monoclinic ZrO₂ (P2₁/c), carbon at an interstitial site (Cᵢ), net spin 1 μB at charge -3 and 0 μB at charge -4, in a metastable form at charge -3 by r2SCAN meta-GGA (remark: one charge is never the lowest (negative U); the same atoms are lower as another defect) → mass-weighted displacement ΔQ between charge states -3 and -4 5.77 amu^½ Å, maximum atomic displacement between charge states -3 and -4 0.49 Å
amorphous Ga-Zn oxide (Ga:Zn = 1:2), Zn atom (bonded to 4 O; 3.67 Å from the defect) at an O vacancy with one H 3.8 Å away (charge -1; as H on metal; the missing O was bonded to 2 Ga and 1 Zn; the metals nearest to the vacant site are Zn at 1.7 Å, Ga at 1.8 Å, Zn at 2.1 Å, Zn at 2.4 Å and Zn at 2.8 Å) by r2SCAN meta-GGA (remark: not checked against measurements; a learned potential made the glass; metals trap two of the electrons, and in HSE06 such forms are almost never as stable as charge +1; without the cell's charged background, about 0.2 eV higher per unit of positive charge; with the core hole its sign may differ) → initial-state Zn 1s core-level binding energy shift relative to the Zn average in the defect-free film 0.04 eV, defect-induced initial-state shift in the Zn 1s binding energy of the same atom -0.11 eV